compound	space group	system	method	result
Mg3CdTe4	P-43m	Zr on Mg's site, an ordered alloy	r2SCAN+rVV10 with HSE06 band edges	0–0 transition energy for electron capture starting from charge state +2 1.58 eV; dFC (electron capture, initial charge state +2) 0.20 eV; average phonon energy for electron capture in charge state +2 23 meV; lower bound on the electron–phonon coupling strength (Huang–Rhys S) for electron capture at defect charge +2 8.9; classical ΔEb for nonradiative electron capture at charge +2 2.31 eV; free-to-bound emission linewidth at room temperature (electron capture in charge state +2) 0.25 eV
alpha-Ga2O3	R-3c	K dopant on a Ga site (K_Ga)	r2SCAN with HSE06 band edges + a polaron self-interaction correction	0–0 transition energy for electron capture starting from charge state -1 2.16 eV; dFC (electron capture, initial charge state -1) 1.29 eV; average phonon energy for electron capture in charge state -1 68 meV; lower bound on the electron–phonon coupling strength (Huang–Rhys S) for electron capture at defect charge -1 19.1; classical ΔEb for nonradiative electron capture at charge -1 0.14 eV; free-to-bound emission linewidth at room temperature (electron capture in charge state -1) 0.75 eV